{"formula": "S for Si in plane 1 (site 1, with 4 Si as neighbours) at a contact of amorphous Ti0.33Si0.67 on Si, sample 2", "xc": "r²SCAN", "volume added by the dopant [Å³]": 5.58, "energy left once the dopant is taken out [eV]": 0.00071, "volume change left once the dopant is taken out, in size [Å³]": 0.23}
{"formula": "amorphous Ti0.50Si0.50 contact on Si (sample 8) with P in place of the Si atom at site 13 in the film (adjacent to 6 Ti and 1 Si)", "xc": "r²SCAN", "volume added by the dopant [Å³]": -0.567, "energy left once the dopant is taken out [eV]": 0.00025, "volume change left once the dopant is taken out, in size [Å³]": 0.034}